Computed values

ωB97X-D3(BJ) gives the TS of the ligand exchange WHF₅(g) + SiH₄(g) → WH₂F₄(g) + SiH₃F(g) (on the singlet surface) an interatomic distance R(W-F) of the cleaving bond of 2.06 Å, a Mayer bond order of the breaking W–F bond of 0.48, an interatomic distance R(Si-H) of the cleaving bond of 1.72 Å, a Mayer bond order of the breaking Si–H bond of 0.38, a length of the developing tungsten–hydrogen bond of 1.78 Å and a MBO of the forming W–H bond of 0.52. ωB97X-V predicts that the TS of the ligand exchange WOF₄(g) + SiH₂Cl₂(g) → WH(O)F₃(g) + SiHCl₂F(g) (on the singlet surface) has an interatomic distance R(W-F) of the cleaving bond of 2.09 Å, a Mayer bond order of the breaking W–F bond of 0.42, an interatomic distance R(Si-H) of the cleaving bond of 1.62 Å, a Mayer bond order of the breaking Si–H bond of 0.55, a length of the developing tungsten–hydrogen bond of 1.91 Å and a MBO of the forming W–H bond of 0.38. ωB97X-D3(BJ) predicts that the transition state for conversion of WOF₄ and PH₃ into WO(PH₂)F₃ and HF by homogeneous vapor-phase protonolysis (on the singlet surface) has an interatomic distance R(W-F) of the cleaving bond of 2.21 Å, a Mayer bond order of the breaking W–F bond of 0.39, an interatomic distance R(H-P) of the cleaving bond of 1.62 Å, a Mayer bond order of the breaking H–P bond of 0.59, a length of the developing tungsten–phosphorus bond of 2.54 Å and a MBO of the forming W–P bond of 0.79. ωB97X-D3(BJ) predicts that the TS of the ligand exchange WOF₄(g) + SiCl₄(g) → WOClF₃(g) + SiCl₃F(g) (on the singlet surface) has an interatomic distance R(W-F) of the cleaving bond of 2.02 Å, a Mayer bond order of the breaking W–F bond of 0.54, an interatomic distance R(Si-Cl) of the cleaving bond of 2.15 Å, a Mayer bond order of the breaking Si–Cl bond of 0.88, a length of the developing tungsten–chlorine bond of 2.56 Å and a MBO of the forming W–Cl bond of 0.46. ωB97X-D3(BJ) gives the product complex (PC) for the ligand exchange WOF₄(g) + SiCl(CH₃)₃(g) → WOClF₃(g) + SiF(CH₃)₃(g) (spin singlet) a distance between the W and F atoms whose bond is broken in the reaction of 2.36 Å, a MBO(W–F) for the bond broken during the reaction of 0.17, a distance between the Si and Cl atoms whose bond is broken in the reaction of 4.14 Å, a MBO(Si–Cl) for the bond broken during the reaction of 0.00, a r(W–Cl) for the bond made in the reaction of 2.29 Å and a W-Cl Mayer bond order (bond formed by the reaction) of 1.09. ωB97X-D3(BJ) predicts that the transition state of the gas-phase protolysis WHF5 + H2 → WH2F4 + HF (singlet path) has an interatomic distance R(W-F) of the cleaving bond of 2.11 Å, a Mayer bond order of the breaking W–F bond of 0.52, a H···H distance (breaking bond) of 1.04 Å, a Mayer bond order (MBO) of the H–H bond being broken of 0.35, a length of the developing tungsten–hydrogen bond of 1.83 Å and a MBO of the forming W–H bond of 0.54. ωB97X-D3(BJ) predicts that the transition state for conversion of WF₅I and HI into WF₄I₂ and HF by homogeneous vapor-phase protonolysis (on the singlet surface) has an interatomic distance R(W-F) of the cleaving bond of 2.06 Å, a Mayer bond order of the breaking W–F bond of 0.60, an interatomic distance R(H-I) of the cleaving bond of 1.74 Å, a Mayer bond order of the breaking H–I bond of 0.68, a length of the developing tungsten–iodine bond of 3.07 Å and a MBO of the forming W–I bond of 0.47.